a free-standing (011) film of 8 cation layers cut from polar orthorhombic (Pca21) ZrO2, polar axis c, bare, faces named by its polarization as cut by r²SCAN+rVV10 (remark: not checked against measurements; the film left that phase as it relaxed, and what it became depends on the search) => spacing between cation layers 1 and 2 (counted from the polarization's positive face) 1.130 Å, spacing between cation layers 2 and 3 (counted from the polarization's positive face) 2.514 Å, spacing between cation layers 3 and 4 (counted from the polarization's positive face) 1.276 Å, spacing between cation layers 4 and 5 (counted from the polarization's positive face) 2.417 Å, spacing between cation layers 5 and 6 (counted from the polarization's positive face) 1.279 Å, spacing between cation layers 6 and 7 (counted from the polarization's positive face) 2.510 Å